Computed values

crystal; symmetry; system; functional; remark; result
gaseous (1,5-cyclooctadiene)dimethylplatinum (PtMe2(cod)); -; Pt atom (bonded to 6 C), free gas-phase molecule; r2SCAN on r2SCAN+rVV10 geometries; -; "ground-state QTAIM charge of Pt 0.37 e; Pt Bader charge (core-hole state, incl. hole charge) 0.41 e"
amorphous WN with one added Pt atom; -; optimized from starting points in the largest free-volume pockets, avg. over sites; r2SCAN; a learned potential made the glass; "net atomic charge of Pt from Bader analysis, saddle point of the easiest hop -0.32 e; Bader volume of Pt at the saddle point of the lowest-barrier hop 19.6 Å^3; local magnetic moment of Pt at the transition state of the lowest-barrier jump 0.0 μB; NN distance of Pt (saddle point, lowest-barrier hop) 2.18 Å"
Au; Fm-3m; Pt on Au's site at the top of the slip by 1/6[11-2] on (111); r2SCAN; -; "Bader charge on Pt at the site closest to the fault plane -0.12 e; nearest-neighbor distance of Pt on the site nearest the fault plane 2.832 Å; Bader charge of Pt far from the fault -0.12 e; shortest bond length of Pt in the bulk-like region away from the fault 2.893 Å; V_rel (far from the fault) -2.7 Å^3"
one Pt atom on free-standing monolayer 1H-WSe2 with O in place of one Se of the upper face; -; where it lands from below; r2SCAN+rVV10; -; "Bader partial charge of platinum -0.17 e; Pt magnetic moment (Hirshfeld) 0.00 μB; total magnetization 0 μB; nearest-neighbour Pt–Se distance 2.38 Å; nearest-neighbour Pt–W distance 2.76 Å"
RuAl; Pm-3m, cubic; platinum on an aluminum site at an antiphase domain boundary lying on (112), 1/2[11-1] shift, after a sideways translation away from the ideal geometry; r2SCAN; -; "Bader charge on Pt at the site closest to the fault plane -1.50 e; nearest-neighbor distance of Pt on the site nearest the fault plane 2.518 Å; Bader charge of Pt far from the fault -0.66 e; shortest bond length of Pt in the bulk-like region away from the fault 2.607 Å; V_rel (far from the fault) 3.5 Å^3"
isolated platinum atom on a free-standing hexagonal BN monolayer with a single nitrogen vacancy; -; adatom binding site reached from the lower side; r2SCAN+rVV10; -; "Bader partial charge of platinum -1.25 e; Pt magnetic moment (Hirshfeld) 0.64 μB; total magnetization 1 μB; nearest-neighbour Pt–B distance 2.00 Å"
one Pt atom on a suspended 1H-MoS2 monolayer having a single upper-face S vacancy, with 6% biaxial tensile strain; -; adatom arriving from the upper side, at its relaxed position; r2SCAN+rVV10; -; "Bader partial charge of platinum -0.44 e; Pt magnetic moment (Hirshfeld) 0.00 μB; total magnetization 0 μB; nearest-neighbour Pt–Mo distance 2.62 Å"
Pt substituted at the Ta position in non-crystalline Ta2N; -; mean across local environments, one per site; r2SCAN; a learned potential made the glass; "Bader partial charge of platinum -0.95 e; QTAIM atomic volume of Pt 20.4 Å^3; magnetic moment of Pt 0.0 μB; distance from Pt to its nearest neighbor 2.26 Å"
SiO2 (amorphous) between the (111) faces of two platinum electrodes; -; "Pt atom (bonded to 12 Pt at 2.73 to 2.85 Å; 4.5 Å into the electrode from the electrode's outer plane) in a stack"; r2SCAN; "one small model of the interface; the stack has a lower, rebuilt form"; ground-state QTAIM charge of Pt 0.01 e